Computed values

| Compound | Space group | Case | Functional | Remark | Surface energy γ [J/m²] |
|---|---|---|---|---|---|
| Mn7Fe intermetallic | Fm-3m | (100)-oriented surface | r2SCAN meta-GGA | - | 1.9 |
| calcium magnesium fluoride (CaMg2F6) | P-31m | (2-1-12)-oriented surface | r2SCAN meta-GGA | - | 0.8 |
| (311) spinel MgCo2O4 surface | - | spin polarisation off | r2SCAN meta-GGA | may be polar | 2.3 |
| thallium copper telluride (TlCu2Te2) | I4/mmm | (107)-oriented surface | r2SCAN+rVV10 | - | 0.4 |